Simulation summary

When CdMgZnO3 (Cmc21) is calculated with SCAN+rVV10 (remark: doubtful: it includes the strain energy of another functional's geometry), the energy of mixing from CdZn2O3 and CdMg2O3 in the P21 structure is -3.702 meV/atom.